Computed values

| Crystal | Space group | System | Method | Result |
|---|---|---|---|---|
| PdNi3 | I4/mmm, #139 | - | PET-OMat-S (machine-learned potential) | isotropic shear modulus μ (Hill approximation) 77.16 GPa; Young's modulus (Voigt–Reuss–Hill average) 203.6 GPa; C11 250.8 GPa; C12 157.4 GPa; C13 154.4 GPa; C33 255.2 GPa |
| Li3Ag2Cu | Amm2, #38 | (001) biaxial strain, ε = -2% | MACE-MPA-0 (machine-learned potential) | volume per atom 15.5 Å^3/atom |
| Sr2MgHg3 | Cm | - | LDA | formation enthalpy -0.57 eV per atom |
| Ge3Si3N8 | R3, #146 | +1.5% uniaxial strain parallel to [0001] | r²SCAN | electron band mass 0.34 m₀ |